Computed values

| Compound | Space group | System | Theory | Remark | Result |
|---|---|---|---|---|---|
| bcc W Σ5 (310)[001] symmetrical tilt grain boundary containing B | - | interstitial, 1.26 solute atoms per nm² | r²SCAN + Landauer transport | this method missed its lab check on pure metals' clean boundaries; may not be converged | Δγ_GB (specific resistance change from the clean GB) -0.030 fΩ m²; RA 1.11 fΩ m²; ⟨R⟩, average electron reflection probability 49.0 %; areal Landauer conductance 0.4434 ×10¹⁵ S/m² |
| beta-Si3N4 | #176 | Mg_Si-P_Si associate, charge 0, spin 1/2, about C1 symmetry, nucleus: Mg with 4 N at 1.92 to 2.00 Å, part of the defect, 2.0 Å from the atom with the most spin | r²SCAN on HSE06 geometries | - | N↑ − N↓ in the atom's Voronoi cell -0.002 electrons |
| a-InZnO (In:Zn = 1:2) | - | O atom (bonded to 3 Zn; 2.74 Å from the defect) at an O vacancy with two H 4.3 Å away (charge 0; as two H on metals; the missing O was bonded to 4 In; the metals nearest to the vacant site are In at 2.2 Å, In at 2.7 Å, In at 2.7 Å, In at 2.9 Å and Zn at 3.0 Å) | DFT (r2SCAN) | such values missed their lab check; a learned potential made the glass; includes a lasting rearrangement of the glass | C_Q(¹⁷O) 4.43 MHz; asymmetry parameter of the nuclear quadrupole interaction 0.04 |
| monoclinic HfO2 | #14 | C_O-Sc_Hf associate, charge +2, spin 1/2, on the O site with 3 Hf at a mean 2.08 Å, about C1 symmetry, nucleus: O with 1 C at 1.37 Å, 1 Hf at 2.17 Å and 1 Sc at 2.24 Å, 1.37 Å from the atom with the most spin | r²SCAN on HSE06 geometries | - | ¹⁷O quadrupolar coupling constant C_Q -7.48 MHz; N↑ − N↓ in the atom's Voronoi cell 0.120 electrons |